DFT results

Calculations on the removal of one surface atom as TiF4(g) on TiO2 (anatase) (001) surface, clean before treatment, with O loss of 7.0 atoms/nm² compensated by 2 F per lost O (simulation cell with a 1.28 nm² cross-section parallel to the surface) with HSE06//r²SCAN+rVV10 (remark: not checked against measurements; an upper bound; the starting surface has a lower form) yield an energy cost of removal at the easiest site found, with any ligands abstracted from the surface of 2.76 eV.

Calculations on the removal of one surface atom as CuCl(g) on initially bare Cu2O(111), after replacing 2.4 O per nm² by 2 Cl each (simulation cell with a 1.24 nm² cross-section parallel to the surface) with RPBE//r²SCAN+rVV10 (remark: not checked against measurements; a rebuilt layer, which a real surface needn't reach; an upper bound; its electronic state is in doubt) yield an energy cost of removal at the easiest site found, with any ligands abstracted from the surface of 1.56 eV.

With rev-vdW-DF2//r²SCAN+rVV10, we obtain for the removal of one surface atom as SrF2(g) on reconstructed SrO-terminated tetragonal SrTiO3(001) after hydroxylation, with bridging OH on two Sr and lattice OH, carrying 3.3 adsorbed HF per nm² (simulation cell with a 1.21 nm² cross-section parallel to the surface) (remark: not checked against measurements; an upper bound) an energy cost of removal at the easiest site found, with any ligands abstracted from the surface of 4.17 eV.

With rev-vdW-DF2//r²SCAN+rVV10, we obtain for the removal of one surface atom as H2O(g) on HF/α-MoO3(010) adsorption system (7.0 molecules nm⁻², initially clean surface) (simulation cell with a 1.29 nm² cross-section parallel to the surface) (remark: not checked against measurements; a rebuilt layer, which a real surface needn't reach; an upper bound; the slab may be too thin) an energy cost of removal at the easiest site found, with any ligands abstracted from the surface of 0.87 eV.

Calculations on the removal of one surface atom as CF(g) on diamond(100)-(2×1), with one H on each dimer atom, after replacing 15.8 H per nm² by F (simulation cell with a 1.01 nm² cross-section parallel to the surface) with r²SCAN+rVV10 (remark: not checked against measurements; an upper bound) yield an energy cost of removal at the easiest site found, with any ligands abstracted from the surface of 8.60 eV.

With rev-vdW-DF2//r²SCAN+rVV10, we obtain for the removal of one surface atom as GeF(g) on H-terminated Ge(100)-(2×1), one H per dimer atom, after substituting F for 3.1 H per nm² (simulation cell with a 1.28 nm² cross-section parallel to the surface) (remark: not checked against measurements; an upper bound) an energy cost of removal at the easiest site found, with any ligands abstracted from the surface of 4.19 eV.

With RPBE//r²SCAN+rVV10, we obtain for the removal of one surface atom as TiBr4(g) on rearranged bare-surface C54-TiSi2(001) with 11.5 Br atoms per nm² adsorbed (simulation cell with a 1.57 nm² cross-section parallel to the surface) (remark: not checked against measurements; a rebuilt layer, which a real surface needn't reach; an upper bound) an energy cost of removal at the easiest site found, with any ligands abstracted from the surface of -1.06 eV.

Calculations on the removal of one surface atom as SiI4(g) on silicon (111) surface, initially bare with a (2×2) adatom and rest-atom structure, with 7.8 × 10¹⁴ I atoms/cm² adsorbed (simulation cell with a 1.53 nm² cross-section parallel to the surface) with r²SCAN+rVV10 (remark: not checked against measurements; a rebuilt layer, which a real surface needn't reach; an upper bound) yield an energy cost of removal at the easiest site found, with any ligands abstracted from the surface of 2.86 eV.

With RPBE//r²SCAN+rVV10, we obtain for the removal of one surface atom as H2O(g) on hydroxylated α-Al2O3(1-102), with 4.1 terminal OH and 4.1 bridging OH per nm², after adsorbing 6.6 HCl per nm² (simulation cell with a 1.22 nm² cross-section parallel to the surface) (remark: not checked against measurements; a rebuilt layer, which a real surface needn't reach; an upper bound; the starting surface has a lower form) an energy cost of removal at the easiest site found, with any ligands abstracted from the surface of 0.04 eV.

With r²SCAN+rVV10, we obtain for the removal of one surface atom as AsO(g) on GaAs(110) slab, initially bare, with O surface coverage of 8.9 atoms per square nanometre (simulation cell with a 1.35 nm² cross-section parallel to the surface) (remark: not checked against measurements; a rebuilt layer, which a real surface needn't reach; an upper bound) an energy cost of removal at the easiest site found, with any ligands abstracted from the surface of 4.55 eV.

Calculations on the removal of one surface atom as MgF2(g) on fluorinated MgO(111) holding 13.1 bridging F and 4.4 adsorbed HF, both per nm² (simulation cell with a 0.92 nm² cross-section parallel to the surface) with r²SCAN+rVV10 (remark: not checked against measurements; a rebuilt layer, which a real surface needn't reach; an upper bound) yield an energy cost of removal at the easiest site found, with any ligands abstracted from the surface of 5.21 eV.

Calculations on the removal of one surface atom as ZrI(g) on ZrN(100) slab, initially bare, with I surface coverage of 4.8 atoms per square nanometre (simulation cell with a 0.84 nm² cross-section parallel to the surface) with RPBE//r²SCAN+rVV10 (remark: not checked against measurements; an upper bound) yield an energy cost of removal at the easiest site found, with any ligands abstracted from the surface of 7.01 eV.

With r²SCAN+rVV10, we obtain for the removal of one surface atom as H2O(g) on HF/SiO2(0001) (α-quartz, 4.9 molecules nm⁻² adsorbed on the clean siloxane-bridged surface) (simulation cell with a 1.44 nm² cross-section parallel to the surface) (remark: not checked against measurements; a rebuilt layer, which a real surface needn't reach; an upper bound) an energy cost of removal at the easiest site found, with any ligands abstracted from the surface of 1.51 eV.

Calculations on the removal of one surface atom as AlI(g) on initially bare Al(100), after adsorbing 9.4 I per nm² (1.27 nm² cell) with rev-vdW-DF2//r²SCAN+rVV10 (remark: not checked against measurements; a rebuilt layer, which a real surface needn't reach; an upper bound) yield an energy cost of removal at the easiest site found, with any ligands abstracted from the surface of 1.85 eV.

With RPBE//r²SCAN+rVV10, we obtain for the removal of one surface atom as SiCl4(g) on initially bare 4H-SiC(11-20), after adsorbing 7.5 Cl per nm² (1.07 nm² cell) (remark: not checked against measurements; an upper bound) an energy cost of removal at the easiest site found, with any ligands abstracted from the surface of 1.02 eV.

With rev-vdW-DF2//r²SCAN+rVV10, we obtain for the removal of one surface atom as Ru(g) on N-covered Ru(10-10) at a coverage of 8.7 N atoms/nm², starting from the clean surface (simulation cell with a 0.92 nm² cross-section parallel to the surface) (remark: not checked against measurements; an upper bound; its electronic state is in doubt; r2SCAN+rVV10's magnetism here may be an artefact) an energy cost of removal at the easiest site found, with any ligands abstracted from the surface of 8.14 eV.

Calculations on the removal of one surface atom as Au(g) on I-covered Au(100) at a coverage of 3.0 I atoms/nm², starting from the clean surface (simulation cell with a 1.34 nm² cross-section parallel to the surface) with rev-vdW-DF2//r²SCAN+rVV10 (remark: not checked against measurements; an upper bound) yield an energy cost of removal at the easiest site found, with any ligands abstracted from the surface of 3.36 eV.

Calculations on the removal of one surface atom as InCl(g) on In0.5Ga0.5As(110) slab, initially bare, with Cl surface coverage of 5.5 atoms per square nanometre (simulation cell with a 1.46 nm² cross-section parallel to the surface) with rev-vdW-DF2//r²SCAN+rVV10 (remark: not checked against measurements; a rebuilt layer, which a real surface needn't reach; an upper bound; the alloy is an ordered stand-in) yield an energy cost of removal at the easiest site found, with any ligands abstracted from the surface of 1.64 eV.

Calculations on the removal of one surface atom as NH3(g) on β-Si3N4(0001) surface with OH and NH densities of 6.0 and 6.0 per nm², after 1.3 HF per nm² were adsorbed (simulation cell with a 1.50 nm² cross-section parallel to the surface) with rev-vdW-DF2//r²SCAN+rVV10 (remark: not checked against measurements; a rebuilt layer, which a real surface needn't reach; an upper bound; the starting surface has a lower form) yield an energy cost of removal at the easiest site found, with any ligands abstracted from the surface of 0.72 eV.

Calculations on the removal of one surface atom as ZrF4(g) on hydroxylated monoclinic ZrO2(001), with 7.5 bridging OH per nm², after replacing 5.6 OH per nm² by F (1.07 nm² cell) with rev-vdW-DF2//r²SCAN+rVV10 (remark: not checked against measurements; an upper bound) yield an energy cost of removal at the easiest site found, with any ligands abstracted from the surface of 4.80 eV.

With r²SCAN+rVV10, we obtain for the removal of one surface atom as PdCl2(g) on Cl-covered Pd(100) at a coverage of 6.6 Cl atoms/nm², starting from the clean surface (simulation cell with a 1.21 nm² cross-section parallel to the surface) (remark: not checked against measurements; an upper bound; its electronic state is in doubt; r2SCAN+rVV10's magnetism here may be an artefact) an energy cost of removal at the easiest site found, with any ligands abstracted from the surface of 5.00 eV.

With RPBE//r²SCAN+rVV10, we obtain for the removal of one surface atom as MoBr5(g) on Br-covered Mo(211) at a coverage of 8.3 Br atoms/nm², starting from the clean surface (simulation cell with a 0.97 nm² cross-section parallel to the surface) (remark: not checked against measurements; an upper bound; r2SCAN+rVV10's magnetism here may be an artefact) an energy cost of removal at the easiest site found, with any ligands abstracted from the surface of 6.89 eV.

With rev-vdW-DF2//r²SCAN+rVV10, we obtain for the removal of one surface atom as SiO(g) on Si0.5Ge0.5(100) with the buckled-dimer p(2×2) reconstruction, originally bare, with an adsorbed O density of 1.6 atoms nm⁻² (simulation cell with a 1.23 nm² cross-section parallel to the surface) (remark: not checked against measurements; a rebuilt layer, which a real surface needn't reach; an upper bound; one random arrangement of the alloy) an energy cost of removal at the easiest site found, with any ligands abstracted from the surface of 3.59 eV.

Calculations on the removal of one surface atom as Rh(g) on S-covered Rh(100) at a coverage of 0.9 S atoms/nm², starting from the clean surface (simulation cell with a 1.15 nm² cross-section parallel to the surface) with RPBE//r²SCAN+rVV10 (remark: not checked against measurements; an upper bound) yield an energy cost of removal at the easiest site found, with any ligands abstracted from the surface of 5.70 eV.